First-principles data

[PBEsol ΔSCF on r²SCAN+rVV10 geometries] hydroxylated m-HfO2(-111) slab with 2.3 singly coordinated and 2.3 bridge-bonded OH groups per nm² of surface, surface Hf atom (bonded to 7 O; 1.6 Å below the adsorbate-free surface's top heavy atom) beside intact adsorbed acetone, coverage 0.76 × 10¹⁴ cm⁻² (remark: its lab check passed, but had no case like this; its calibration, in a metal, may not carry over; a bond of the surface opens; less sure for a transition metal in a compound): Hf 4f7/2 core-level binding energy (CLBE, from the surface's pre-adsorption vacuum level, aligned to one measured peak) = 21.24 eV